Crystal; Space group; Method; Bulk modulus [GPa]
orthorhombic Cr₄F₂O₅; C222₁; r2SCAN+U+rVV10; 101
GeSi4As; R-3m; r2SCAN+D4; 51
orthorhombic Ge₂MoO₆; Pbcn; r2SCAN+U; 253
In2Ga7AlAs10; P1; r2SCAN+rVV10; 72
GaAlO3; Pna21; r2SCAN; 243
orthorhombic BeCd₂HgO₄; Pmn2₁; r2SCAN; 123
triclinic ordered GeSe₀.₂₅S₀.₇₅; P1̄; r2SCAN+rVV10; 30
orthorhombic CoSi₂TcTh; Cccm; r2SCAN; 155